DFT results

perovskite CaTiO3 with 1 K for Ca and 1 Nb for Ti in 8 formula units, one quasi-random cell, stress-free, space group P1, pseudocubic axes a ≤ b ≤ c | PBEsol on r2SCAN+rVV10 geometries (remark: not checked against measurements) | average Born effective charge of O along the a axis: -3.13 e | average Z*_bb(O): -3.06 e | mean Z*_cc(O): -3.08 e
hydroxylated (101) face of α-cristobalite SiO₂ with 4.9 OH nm⁻² present as single silanols, band of the bend of OH bonded to Hf and Si (the higher in wavenumber of 2 such; one mode per cell) at the reacting site before the step Hf-O-H* + SiMe3(NMe2) → Hf-O-SiMe3* + HNMe2 (earlier: HfCl4 binds at O-H and loses Cl as HCl, then H2O replaces the grafted group's Cl with OH, releasing HCl (three times)), 1.6 nm² per periodic cell | r2SCAN+rVV10 (remark: not checked against measurements) | IR band intensity per simulation cell (electric field along the surface normal): 6.9 km/mol
ring cleavage of surface-bound cyclo[C(CH₃)(NCH₃)N(CH₃)Si] to give the open-chain species SiC(CH₃)(NCH₃)₂* on Ni(111) | rev-vdW-DF2 (remark: this method missed its lab check; a bond is so stretched that an adsorbate may be little more than its pieces; probably too high; only an estimate, as no saddle converged; further bonds break past the saddle) | activation barrier relative to the adsorbed reactant: 1.18 eV
alpha-Al2O3 (R-3c), N on O's site next to Y on Al's site, charge 0, spin 1/2, about C1 symmetry, nucleus: O with 3 Al at 1.81 to 1.96 Å and 1 Y at 2.06 Å, 4.22 Å from the atom with the most spin | HSE | local p-channel spin population (PAW-sphere projection): 0.012 electrons
added P atom in a-Ru₇₂B₂₈, atom relaxed after insertion at the largest voids, unweighted mean over sites | RPBE on r2SCAN geometries (remark: not checked against measurements; a learned potential made the glass; some hops end in hardly any well) | E_sol(TS) of the lowest-barrier hop, ref. bulk P: 0.64 eV
single Ir adatom at a triangular-microfacet step edge (B step) on the (111) face of Pt | transition-state theory on RPBE with PBEsol's prefactor (remark: the same calculation in r2SCAN+rVV10 missed its lab check on barriers; functionals disagree on its spin) | hop-over (roll-over) step-descent rate per path at 25 °C: 1.7 s⁻¹ | hop-over (roll-over) step-descent rate per path at 100 °C: 490 s⁻¹ | hop-over (roll-over) step-descent rate per path at 250 °C: 300000 s⁻¹ | hop-over (roll-over) step-descent rate per path at 400 °C: 1.1e+07 s⁻¹
β-Si₃N₄(0001) surface terminated with 6.0 NH₂ and 6.0 NH per nm², band of the Si-N stretch of NH2 bonded to Hf and Si (the higher in wavenumber of 2 such; 3 modes per cell) at the reacting site after the step N-H* + HfBr4 → N-HfBr3* + HBr, 1.5 nm² per periodic cell | GGA-PBEsol (remark: not checked against measurements; the product may have lower forms; rough, from few k-points) | IR band intensity per simulation cell (sum over both field directions parallel to the surface): 540 km/mol
otherwise clean (110)-oriented GaSb surface, reaction AsH2* → AsH* + H* (decomposition of an adsorbed fragment; the group's H moves to a surface Sb atom that is three or more bonds from its site, and its As atom bonds to a surface Ga atom that is two bonds from its site) at two bonded surface atoms (Ga-AsH2 and Sb-H), in-plane supercell area 1.58 nm² | r2SCAN+rVV10 (remark: this method missed its lab check on barriers; the surface rearranged as it relaxed) | E_act: 1.57 eV | energy barrier of the reverse step: 0.19 eV